Task: estimate the r²SCAN+rVV10 result for hexagonal C(101̄0) surface [P6₃/mmc] (graphitic structure, 17.0 Å slab, relaxed in the 1×1 cell, a cut that shares one atomic plane's atoms between the two sides, for the C atom 0.15 Å below the outermost atom) (remark: may depend on the slab's thickness; the clean faces are a reconstruction, which may need heat to form).
Answer: atomic displacement along the outward surface normal from the bulk-truncated position -0.37 Å, lateral atomic relaxation from the bulk-truncated position 0.91 Å, Bader charge -0.02 e and d_min(C-C) 1.426 Å

Q: What does DFT (PBEsol) give for a kink in the step along [1-11] on the (110) surface of NiAl [Pm-3m] (unreconstructed, from the vicinal (10 7 -2) surface with kinks 11.6 Å apart and terraces 8.5 Å wide, the sort of kink that has 0.5 more Al atoms than the crystal and its terraces would have, for the Al atom with 11 neighbours within 2.98 Å)?
A: The displacement u_⊥ from the bulk lattice site (normal to the vicinal plane, positive outwards) is 0.12 Å and the average bond length change relative to bulk is 0.8 %.